| formula | symmetry | system | functional | remark | result |
|---|---|---|---|---|---|
| SiC | #186 | Ni_Si at the C core of the vacancy-type Frank partial, polytype 4H, Burgers vector b = 1/4[0001], line sense ⟨11-20⟩, fault lying in (0001), best core structure located, defects 12.3 Å apart along the core | DFT (r2SCAN) | this method missed its lab check in Si; the core shifts or is rebuilt, so it depends on the defects' spacing | defect–dislocation interaction energy, attraction counted as positive, Fermi energy 0.57 eV above the valence band edge 2.76 eV; defect–dislocation interaction energy, attraction counted as positive, Fermi energy 1.74 eV above the valence band edge 1.83 eV |
| GaAs (gallium arsenide) | #216 | Ti_Ga at the Ga core of the Lomer edge dislocation, Burgers vector 1/2⟨110⟩, line along ⟨110⟩, glide plane (001), core structure: 5/7 ring, one defect per 16.0 Å of line | HSE06 on r2SCAN geometries | the same calculation in r2SCAN missed its lab check in Si; may be much too strong, as the cell's other dislocations add to the shear; the crystal between the cell's cores is strongly sheared | defect–dislocation interaction energy, attraction counted as positive, Fermi energy 0.28 eV above the valence band edge 0.72 eV; defect–dislocation interaction energy, attraction counted as positive, Fermi energy 0.69 eV above the valence band edge 0.53 eV |